{"compound": "ScVGe", "space_group": "No. 129", "method": "r2SCAN", "bulk modulus [GPa]": 121}